Computed values

A Be substitutional on Si in 4H-SiC (4H polytype, charge -1, spin 1/2, on the hexagonal site of Si, about Cs symmetry, nucleus: Si with 4 C at 1.85 to 1.90 Å, 1.85 Å from the atom with the most spin, mean of 2 alike) was studied in DD-PBE0 on HSE06 geometries (remark: the isotropic part lacks core polarization), where its Si-29 contact hyperfine constant equals 24.1 MHz and its axial component b of the ²⁹Si hyperfine tensor (A∥ = a + 2b) equals 0.67 MHz.
A substitutional In impurity next to a substitutional Te impurity in diamond cubic Si (Fd3̄m, cubic) (charge 0, spin 1/2, about C3v symmetry, nucleus: Si with 4 Si at 2.36 Å, 4.27 Å from the atom with the most spin, mean of 3 alike) was studied in r2SCAN on HSE06 geometries (remark: the cell is far too small for this state; rough, as it's sensitive to the k-mesh; the isotropic part lacks core polarization), where its Si-29 contact hyperfine constant equals -14.0 MHz and its axial component b of the ²⁹Si hyperfine tensor (A∥ = a + 2b) equals 0.10 MHz.